Relaxed structures from a DFT study of the etch step (*C)3Si• + CCl4(g) → (*C)3SiCl + CCl3(g) (the dangling bond taking Cl from CCl4) on 4H-SiC(0001), with one H on each top Si atom

They can include metastable forms, forms that only their symmetry keeps from distorting, and reference structures, such as a clean host or a free molecule. Many lattices were held, and may come from another functional. Learned potentials proposed many of the starting structures, and made any amorphous part.

A slab (49 C, 4 Cl, 23 H and 48 Si atoms, net moment 1 μB), relaxed in r2SCAN+rVV10 with the first 36 atoms held:
124
Lattice="10.6518 0 0 -5.3259 9.2248 0 0 0 27.5" pbc="T T F"
H 0 0 6
H 5.326 0 6
H 2.663 1.537 6
H 7.989 1.537 6
H 0 3.075 6
H 5.326 3.075 6
H -2.663 4.612 6
H 2.663 4.612 6
H 0 6.15 6
H 5.326 6.15 6
H -2.663 7.687 6
H 2.663 7.687 6
C 0 0 7.098
C 5.326 0 7.098
C 2.663 1.537 7.098
C 7.989 1.537 7.098
C 0 3.075 7.098
C 5.326 3.075 7.098
C -2.663 4.612 7.098
C 2.663 4.612 7.098
C 0 6.15 7.098
C 5.326 6.15 7.098
C -2.663 7.687 7.098
C 2.663 7.687 7.098
Si 3.551 0 7.729
Si 8.877 0 7.729
Si 0.888 1.537 7.729
Si 6.214 1.537 7.729
Si -1.775 3.075 7.729
Si 3.551 3.075 7.729
Si 0.888 4.612 7.729
Si 6.213 4.612 7.729
Si -1.775 6.15 7.729
Si 3.551 6.15 7.729
Si -4.438 7.687 7.729
Si 0.888 7.687 7.729
C 3.55 0 9.614
C 8.876 0 9.614
C 0.887 1.538 9.614
C 6.214 1.537 9.615
C -1.775 3.075 9.615
C 3.551 3.075 9.614
C 0.888 4.612 9.615
C 6.214 4.612 9.615
C -1.775 6.149 9.615
C 3.551 6.15 9.614
C -4.438 7.687 9.615
C 0.887 7.687 9.614
Si 0 0.001 10.242
Si 5.326 -0.001 10.242
Si 2.663 1.538 10.241
Si 7.989 1.538 10.244
Si 0 3.075 10.244
Si 5.326 3.075 10.244
Si -2.663 4.613 10.246
Si 2.664 4.612 10.243
Si 0 6.149 10.244
Si 5.326 6.15 10.244
Si -2.663 7.687 10.244
Si 2.663 7.687 10.241
C 0 0.001 12.123
C 2.663 1.538 12.121
C 7.989 1.538 12.126
C 0 3.075 12.126
C 5.326 3.075 12.126
C -2.662 4.613 12.132
C 2.664 4.612 12.123
C 0 6.149 12.126
C 5.327 6.15 12.126
C -2.663 7.686 12.126
C 2.663 7.687 12.121
C -0.001 9.224 12.122
Si 1.775 0.001 12.756
Si 7.1 -0.001 12.756
Si -0.887 1.538 12.761
Si 4.438 1.537 12.757
Si 1.777 3.075 12.758
Si 7.1 3.073 12.762
Si -0.885 4.612 12.764
Si 4.439 4.612 12.762
Si 1.777 6.15 12.758
Si -3.551 6.152 12.763
Si -0.888 7.687 12.76
Si 4.438 7.688 12.757
C 1.775 0.001 14.644
C 4.438 1.536 14.645
C 1.777 3.075 14.646
C 1.777 6.151 14.646
C 4.437 7.689 14.645
C 1.773 9.224 14.644
C -0.888 1.537 14.652
C 7.101 3.075 14.66
C -0.887 4.612 14.663
C 4.439 4.612 14.653
C -3.551 6.15 14.663
C -0.888 7.686 14.651
Si -2.663 4.611 15.245
Si 5.326 0 15.266
Si 2.663 1.537 15.264
Si 7.989 1.53 15.272
Si 0.006 3.069 15.277
Si 5.319 3.071 15.276
Si 2.662 4.613 15.268
Si 0.007 6.155 15.275
Si 5.317 6.153 15.276
Si -2.661 7.696 15.274
Si 2.663 7.689 15.266
Si -5.324 9.223 15.266
H 5.323 0.001 16.754
H 2.664 1.536 16.755
H 7.981 1.508 16.757
H 0.031 3.058 16.763
H 5.298 3.052 16.763
H 2.658 4.613 16.757
H 0.032 6.168 16.762
H 5.294 6.173 16.763
H -2.664 7.724 16.761
H 2.663 7.693 16.756
H -5.316 9.214 16.754
Cl 7.988 4.603 17.318
Cl 9.525 1.081 19.416
Cl 6.637 0.705 19.474
C 7.97 1.77 19.575
Cl 7.817 3.109 20.621

A slab (49 C, 4 Cl, 23 H and 48 Si atoms, net moment 1 μB), relaxed in r2SCAN+rVV10 with the first 36 atoms held:
124
Lattice="10.6518 0 0 -5.3259 9.2248 0 0 0 27.5" pbc="T T F"
H 0 0 6
H 5.326 0 6
H 2.663 1.537 6
H 7.989 1.537 6
H 0 3.075 6
H 5.326 3.075 6
H -2.663 4.612 6
H 2.663 4.612 6
H 0 6.15 6
H 5.326 6.15 6
H -2.663 7.687 6
H 2.663 7.687 6
C 0 0 7.098
C 5.326 0 7.098
C 2.663 1.537 7.098
C 7.989 1.537 7.098
C 0 3.075 7.098
C 5.326 3.075 7.098
C -2.663 4.612 7.098
C 2.663 4.612 7.098
C 0 6.15 7.098
C 5.326 6.15 7.098
C -2.663 7.687 7.098
C 2.663 7.687 7.098
Si 3.551 0 7.729
Si 8.877 0 7.729
Si 0.888 1.537 7.729
Si 6.214 1.537 7.729
Si -1.775 3.075 7.729
Si 3.551 3.075 7.729
Si 0.888 4.612 7.729
Si 6.213 4.612 7.729
Si -1.775 6.15 7.729
Si 3.551 6.15 7.729
Si -4.438 7.687 7.729
Si 0.888 7.687 7.729
C 3.55 -0.001 9.614
C 8.876 0 9.613
C 0.887 1.538 9.614
C 6.213 1.537 9.614
C -1.775 3.075 9.615
C 3.551 3.075 9.614
C 0.888 4.612 9.615
C 6.214 4.612 9.615
C -1.775 6.149 9.615
C 3.551 6.149 9.614
C -4.438 7.687 9.615
C 0.888 7.686 9.614
Si -0.001 0 10.242
Si 2.663 1.537 10.241
Si 7.989 1.537 10.244
Si 0 3.075 10.244
Si 5.326 3.075 10.244
Si -2.663 4.612 10.246
Si 2.664 4.612 10.243
Si 0 6.149 10.243
Si 5.326 6.149 10.244
Si -2.663 7.687 10.243
Si 2.663 7.687 10.241
Si 0 9.224 10.242
C -0.001 0 12.122
C 2.663 1.537 12.121
C 7.989 1.537 12.126
C 0 3.074 12.126
C 5.326 3.075 12.126
C -2.663 4.612 12.131
C 2.664 4.612 12.123
C 0 6.149 12.125
C 5.326 6.149 12.125
C -2.663 7.686 12.125
C 2.663 7.686 12.121
C 0 9.223 12.122
Si 1.774 0 12.756
Si -0.888 1.537 12.76
Si 4.438 1.536 12.757
Si 1.776 3.074 12.758
Si 7.1 3.072 12.763
Si -0.885 4.612 12.763
Si 4.438 4.612 12.761
Si 1.776 6.149 12.757
Si -3.552 6.151 12.762
Si -0.887 7.686 12.76
Si 4.438 7.687 12.757
Si 1.775 9.223 12.757
C 1.773 0 14.642
C 4.437 1.535 14.645
C 1.777 3.073 14.647
C 1.777 6.148 14.645
C -0.887 7.686 14.65
C 4.437 7.688 14.645
C 1.775 9.222 14.645
C 9.764 1.537 14.652
C 7.101 3.074 14.662
C -0.888 4.611 14.661
C 4.438 4.611 14.652
C 7.101 6.148 14.659
Si -2.663 4.612 15.243
Si 5.327 0 15.266
Si 2.662 1.534 15.266
Si 7.99 1.528 15.274
Si 0.006 3.069 15.274
Si 5.317 3.071 15.274
Si 2.662 4.611 15.268
Si 0.006 6.154 15.275
Si 5.318 6.152 15.275
Si -2.662 7.695 15.27
Si 2.663 7.686 15.264
Si -5.326 9.223 15.266
H 5.33 0.005 16.756
H 2.662 1.525 16.757
H 7.987 1.501 16.762
H 0.029 3.057 16.761
H 5.296 3.055 16.761
H 2.657 4.612 16.758
H 0.03 6.167 16.762
H 5.297 6.167 16.762
H -2.664 7.723 16.753
H 2.663 7.687 16.754
H -5.323 9.221 16.756
Cl -2.663 4.619 17.316
Cl -4.073 7.975 19.443
Cl -1.162 7.99 19.437
C -2.613 7.114 19.641
Cl -2.604 5.842 20.776
